Simulation summary

Task: estimate the LDA result for ZrVSe4 [#7] (biaxially strained by -3.6% in the (001) plane, cell otherwise fixed).
Answer: DOS within ~0.4 eV of EF 0.402 states/eV per atom, spin polarisation in the vicinity of the Fermi level 62.06 % and maximum local spin moment 1.402 Bohr magnetons

Q: What does PBE give for Ti2AlN3 [#186] (constrained to the In2AlN3 lattice)?
A: The DOS within ~0.4 eV of EF is 0.594 states/eV per atom.

Q: What does PBEsol give for V2TaMoS8 [#187] (under biaxial strain of +2.25% in the (0001) plane)?
A: The DOS within ~0.4 eV of EF is 0.420 states/eV per atom, the spin polarisation in the vicinity of the Fermi level is -19.74 % and the maximum local spin moment is 0.972 Bohr magnetons.

Task: estimate the PBE result for Ta2NbAl9 [Fmmm] (+1.6% uniaxial strain along [001]).
Answer: DOS within ~0.4 eV of EF 0.185 states/eV per atom, strain-induced change in total energy 3.495 meV per atom and uniaxial stress σ (positive in tension) 4.372 GPa

Task: estimate the r²SCAN result for ThCoGa4 [Cmcm] (-1.5% uniaxial strain along [001]) (remark: doubtful: the k-mesh, or the interpolation on it, may be too coarse).
Answer: DOS within ~0.4 eV of EF 0.383 states/eV per atom

Q: What does rev-vdW-DF2 give for Hf5Se6Te4 [P3m1]?
A: The DOS within ~0.4 eV of EF is 0.206 states/eV per atom.

Q: What does AM05 give for NbMoCSi [#25]?
A: The DOS within ~0.4 eV of EF is 0.648 states/eV per atom and the total energy with respect to the P3m1 configuration with 14% unlike-atom pairs is 9.873 meV per atom.

Task: estimate the WC result for NbWCN [#156] (under biaxial strain of -1.2% in the (0001) plane).
Answer: DOS within ~0.4 eV of EF 0.393 states/eV per atom

Q: What does r²SCAN give for Ti2VSnSe8 [#164]?
A: The DOS within ~0.4 eV of EF is 0.341 states/eV per atom, the spin polarisation in the vicinity of the Fermi level is 41.12 % and the maximum local spin moment is 1.408 Bohr magnetons.

Q: What does PBEsol give for ZrTaF6 [I4/mmm] (on the lattice of ZrVF6)?
A: The DOS within ~0.4 eV of EF is 0.678 states/eV per atom.

Q: What does LDA give for Ti3CN2 [#15]?
A: The DOS within ~0.4 eV of EF is 0.345 states/eV per atom.

Q: What does r²SCAN+SOC give for Ti3NbO8 [#10] (biaxially strained by +3% in the (100) plane, cell otherwise fixed) (remark: doubtful)?
A: The DOS within ~0.4 eV of EF is 0.393 states/eV per atom.

Q: What does PBE+D3(BJ) give for TiMo2VTe8 [#6]?
A: The DOS within ~0.4 eV of EF is 0.515 states/eV per atom.

Q: What does PBEsol give for Sc7Cl10 [#12] (under biaxial strain of -1.5% in the (001) plane)?
A: The DOS within ~0.4 eV of EF is 0.552 states/eV per atom, the strain-induced change in total energy is 1.831 meV per atom and the average in-plane stress (tensile positive) is -0.852 GPa.

Task: estimate the LDA result for Nb3AlC2 [#194].
Answer: DOS within ~0.4 eV of EF 0.303 states/eV per atom

Task: estimate the PBE result for V2RuCoSi2 [Pmn21].
Answer: DOS within ~0.4 eV of EF 0.921 states/eV per atom

Task: estimate the PBE+U result for Zn3O4 [#227].
Answer: DOS within ~0.4 eV of EF 0.839 states/eV per atom

Q: What does PBEsol give for TiVO4 [#26] (under biaxial strain of +2% in the (001) plane)?
A: The DOS within ~0.4 eV of EF is 0.232 states/eV per atom, the spin polarisation in the vicinity of the Fermi level is 72.35 % and the maximum local spin moment is 0.984 Bohr magnetons.

Q: What does PBEsol give for HfMn3Fe3SiGe5 [#3] (biaxially strained by +1.6% in the (100) plane, cell otherwise fixed)?
A: The DOS within ~0.4 eV of EF is 0.683 states/eV per atom, the spin polarisation in the vicinity of the Fermi level is -23.41 %, the maximum local spin moment is 1.929 Bohr magnetons, the strain-induced change in total energy is 8.644 meV per atom and the average in-plane stress (tensile positive) is 6.364 GPa.

Q: What does vdW-DF-C09 give for Ta4Nb3C7 [#160] (under biaxial strain of +2% in the (0001) plane)?
A: The DOS within ~0.4 eV of EF is 0.336 states/eV per atom.

Q: What does PBEsol give for W2Cr5N7 [#187]?
A: The DOS within ~0.4 eV of EF is 0.733 states/eV per atom.

Q: What does rSCAN give for Hf3Al3C5 [#194] (under biaxial strain of +1% in the (0001) plane)?
A: The DOS within ~0.4 eV of EF is 0.078 states/eV per atom.

Task: estimate the PBEsol result for VSi5C5Sn [#8].
Answer: DOS within ~0.4 eV of EF 0.176 states/eV per atom, spin polarisation in the vicinity of the Fermi level -13.87 % and maximum local spin moment 0.378 Bohr magnetons

Task: estimate the PBEsol result for PtSTe [#8] (-1.5% uniaxial deformation along [010]).
Answer: DOS within ~0.4 eV of EF 0.296 states/eV per atom, strain-induced change in total energy 1.656 meV per atom and uniaxial stress σ (positive in tension) -1.654 GPa